DFT results

Compound & System & Functional & Remark & Change in ideal tensile strength relative to the clean grain boundary [%] \\
\hline
S_Cu at the fcc Cu Σ9 (221)[11̄0] symmetric tilt grain boundary & one S atom per 0.39 nm² of boundary, pulled along its normal at 0 K with the lateral lattice held, 80-site bicrystal 5.1 Å across at its narrowest with boundaries 12 Å apart & DFT (PBEsol) & not checked against measurements & -19.3 \\